Simulation summary

| crystal | symmetry | system | theory | remark | result |
|---|---|---|---|---|---|
| HfAl₂Ga | F222 | - | LAK | doubtful | Im(ñ) at 589 nm 1.976 |
| V₂CoNiSi₂(112̄0) surface | R3̄m | 5.7-Å-thick slab | PBEsol | - | magnetic moment 0.39 μ_B/atom |
| Pd₂SnSe₃ | P3̄ | neutral interstitial Ne, 36-site supercell, all Δμ = 0 relative to the elemental phases | PET-OMAD-S (machine-learned potential) | - | defect formation enthalpy ΔH_f 2.08 eV |
| CaLaNiCu | Amm2 | (010) surface, 5.9 Å film | HSE06 | - | theoretical energy band gap 0.00 eV |
| CdGaSbSe(112̄0) surface | R3m | 10.8-Å-thick slab | HISS+SOC | doubtful: it includes the strain energy of another functional's geometry | surface formation energy 0.46 J/m^2 |
| Ti3Mo3Ge2Si | P31m | - | HISS | - | DOS within ~0.4 eV of E_F 0.494 states/eV per atom |
| La₂Au₆Al | P3̄m1 | neutral Au on the La site, 27-site supercell, all Δμ = 0 relative to the elemental phases | r²SCAN+D3(BJ)-ATM | - | defect formation enthalpy ΔH_f 3.44 eV |
| Gd2Mo3O12 | P-421m | S substituting for O (site 3 of 4), 1 in 24 | r²SCAN | doubtful: it includes the strain energy of another functional's geometry | substitutional energy 2.83 eV |
| Ni₄Cu | C2/m | - | r²SCAN | - | DOS within ~0.4 eV of E_F 1.070 states/eV per atom; spin polarization around the Fermi energy -70.59 %; G_VRH 91.47 GPa; E_VRH 238.9 GPa; maximum local spin moment 0.757 μ_B; Poisson's ratio ν_H in the Hill approximation 0.306 |
| Hf₂FeIr | Fm3̄m | Ti replacing Hf, 1 out of 16 | r²SCAN | doubtful | length of lattice vector a 6.412 Å; mean distance between the dopant and its 8 nearest neighbours 2.739 Å; atomic volume change ΔΩ/Ω_0 -0.789 % |
| VRu₃Si₂ | P4/mmm | - | r²SCAN | - | DOS within ~0.2 eV of E_F 0.378 states/eV per atom; spin polarization around the Fermi energy 41.14 % |
| Mn2Fe3Co2 | C2/m | - | MEAM (force field) | - | G_VRH 56.90 GPa; E_VRH 154.2 GPa; Poisson's ratio ν_H in the Hill approximation 0.355; speed of sound (longitudinal, polycrystalline) 5.618 km s⁻¹; transverse wave speed c_T in a polycrystalline solid 2.660 km s⁻¹; Debye temperature from elastic constants 392.9 K |
| In₂Ga₂ZnCuO₈ | Pm | - | HSE12 | - | maximum local spin moment 0.808 μ_B |
| Ag₂TeI₆ | - | ultrathin sheet | EV93 | - | electron affinity (EA) 3.89 eV |
| AcPtI | - | sheet | HSE06 | - | electron affinity (EA) 4.04 eV |
| PdNb2S6 | C2/m | P substituting for S (site 1 of 3), 1 in 18 | r²SCAN | doubtful: it includes the strain energy of another functional's geometry | substitutional energy 1.66 eV |